Q: What does DFT (r2SCAN) give for Ag2GeF7 (C2/c)?
A: The largest spin moment within a sphere is 0.29 μB and the best other order less best altermagnet is -91 meV per magnetic atom.

Q: What does DFT (r2SCAN) give for LaSc2Y9 (P4/mmm, #123)?
A: The largest spin moment within a sphere is 0.39 μB.

Task: estimate the DFT (r2SCAN) result for Al8Cr4Lu (I4/mmm, #139).
Answer: largest spin moment within a sphere 2.84 μB and best other order less best altermagnet -207 meV per magnetic atom

Task: estimate the DFT (r2SCAN) result for CrNiAs2 (Pnnm).
Answer: largest spin moment within a sphere 2.74 μB and best other order less best altermagnet -15 meV per magnetic atom

Q: What does DFT (r2SCAN) give for Al8Mn4Y (I4/mmm, #139)?
A: The largest spin moment within a sphere is 2.74 μB and the best other order less best altermagnet is -67 meV per magnetic atom.

Task: estimate the DFT (r2SCAN) result for Cr3Ni6Rh2 (P-1, #2).
Answer: largest spin moment within a sphere 2.56 μB

Task: estimate the DFT (r2SCAN) result for Br4GdLa3O4 (P4mm, #99).
Answer: largest spin moment within a sphere 6.87 μB

Task: estimate the DFT (r2SCAN) result for Cu2K2S4U (C2/m, #12).
Answer: largest spin moment within a sphere 1.94 μB